First-principles data

Q: What does r2SCAN+rVV10 give for the 180° wall between polar domains on the (31-40) plane of wurtzite MgTe (IDB* inversion domain boundary, kinks every 3½ unit cells, wall step by motion of these kinks) (remark: not checked against measurements; small changes of the gap are unreliable)?
A: The theoretical electronic band gap (of a single domain, on the supercell's k-mesh) is 3.16 eV, the theoretical electronic band gap (with the walls, on the supercell's k-mesh) is 3.11 eV, the VBM shift relative to a single domain is 0.06 eV and the conduction-band edge shift relative to a single domain is 0.02 eV.

Task: estimate the r2SCAN+rVV10 result for rock salt-type AlN:Dy (8.33% of cations) (relaxed lattice parameters and positions (zero stress), one Al44Dy4N48 SQS, no configurational averaging) (remark: the same calculation in HSE06 missed its lab check; 4f levels left out).
Answer: theoretical electronic band gap (counting any defect levels) 3.29 eV

Q: What does HSE06 on r2SCAN+rVV10 geometries give for monoclinic (P21/c) Hf0.5Zr0.5O2 with uncompensated vacancies on 3.12% of the O sites (stress-free, one quasi-random Hf16Zr16O62 cell) (remark: not checked against measurements)?
A: The theoretical electronic band gap (counting any defect levels) is 1.75 eV.

Q: What does r2SCAN+rVV10 give for h-BN-like Al0.83Sc0.17N with 8.33% Lu substitution on the cation sublattice, layers constrained to be planar (relaxed lattice parameters and positions (zero stress), one Al36Sc8Lu4N48 SQS, no configurational averaging) (remark: the same calculation in HSE06 missed its lab check)?
A: The theoretical electronic band gap (counting any defect levels) is 2.21 eV.

Task: estimate the DD-PBE0 on r2SCAN+rVV10 geometries result for TiO2:Er,H (rutile, 1 Er_Ti + 1 H_i in 8 f.u.) (space group P1, fully optimized lattice, most stable atomic arrangement found) (remark: not checked against measurements; 4f levels left out).
Answer: theoretical electronic band gap 3.59 eV

Q: What does DFT (LDA) give for gadolinium-doped wurtzite Al0.75Sc0.25N (16.7% of cation sites) (relaxed lattice parameters and positions (zero stress), one Al28Sc12Gd8N48 SQS, no configurational averaging) (remark: the same calculation in HSE06 missed its lab check; 4f levels left out)?
A: The theoretical electronic band gap (counting any defect levels) is 2.77 eV.

Task: estimate the DFT (r2SCAN) result for tetragonal (P42/nmc) Hf0.5Zr0.5O2 with Mg on 3.12% of the cation sites and compensating vacancies on 1.56% of the O sites (clamped to the polar phase's (001) plane at -3% biaxial strain, in its own lowest orientation, one quasi-random Zr16Hf15MgO63 cell) (remark: not checked against measurements).
Answer: theoretical electronic band gap (counting any defect levels) 4.55 eV

Task: estimate the HSE06 on r2SCAN+rVV10 geometries result for yttrium-doped wurtzite Al0.67Sc0.33N (16.7% of cation sites) (unstressed, one Al24Sc16Y8N48 SQS, uniform polarity inversion across the flat-layer hexagonal state).
Answer: theoretical electronic band gap (at the transition state) 2.13 eV

Q: What does HSE06 on r2SCAN+rVV10 geometries give for wurtzite GaN with Mg on 25% of the cation sites and Ti on 25% of the cation sites (stress-free, one quasi-random Ga24Mg12Ti12N48 cell) (remark: this method missed its lab check)?
A: The theoretical electronic band gap (counting any defect levels) is 2.65 eV.

Q: What does DFT (r2SCAN) give for Zr-doped rocksalt AlN with Zr on 18.8% of cation sites and charge-compensating cation vacancies on 6.25% (relaxed lattice parameters and positions (zero stress), one Al36Zr9N48 SQS, no configurational averaging) (remark: the same calculation in HSE06 missed its lab check)?
A: The theoretical electronic band gap (counting any defect levels) is 2.10 eV.

Task: estimate the rev-vdW-DF2 with spin-orbit coupling result for a 3-layer stack of MoSi2N4 in AbBcBbA BcCaCcB AbBcBbA stacking (stacking notation starts at the bottom, capitals mark anions) (remark: not checked against measurements).
Answer: theoretical electronic band gap 1.59 eV

Task: estimate the DFT-PBEsol result for Ruddlesden-Popper Sr4Ti3O10 ((001) film at -2% biaxial strain, space group Cmce) (remark: not checked against measurements).
Answer: theoretical electronic band gap 2.09 eV

Q: What does HSE06 on r2SCAN+rVV10 geometries give for vacancy-compensated Sc-doped Hf0.5Zr0.5O2 (monoclinic, P21/c) with 12.5% Sc on cation sites and 3.12% vacancies on O sites (relaxed lattice parameters and positions (zero stress), one Hf14Zr14Sc4O62 SQS, no configurational averaging) (remark: not checked against measurements)?
A: The theoretical electronic band gap (counting any defect levels) is 4.99 eV.

Task: estimate the HSE06 on r2SCAN+rVV10 geometries result for P21/c ZrO2 co-doped with 12.5% Ta on the cation sublattice and 6.25% N on the anion sublattice (relaxed lattice parameters and positions (zero stress), one Zr28Ta4O60N4 SQS, no configurational averaging) (remark: not checked against measurements).
Answer: theoretical electronic band gap (counting any defect levels) 4.41 eV

Task: estimate the HSE06 on r2SCAN+rVV10 geometries result for wurtzite Al0.75Sc0.25N with Y on 12.5% of the cation sites (stress-free, one quasi-random Al30Sc12Y6N48 cell) (remark: this method missed its lab check).
Answer: theoretical electronic band gap (counting any defect levels) 4.38 eV

Q: What does HSE06 on r2SCAN+rVV10 geometries give for polar orthorhombic (Pca21) ZrO2 with Al on 6.25% of the cation sites and compensating vacancies on 1.56% of the O sites (biaxially strained (0%) (111) film, single Zr30Al2O63 SQS, coherent polarization reversal, O-crossing path through Pbcm (cation planes traversed))?
A: The theoretical electronic band gap (at the transition state) is 4.90 eV.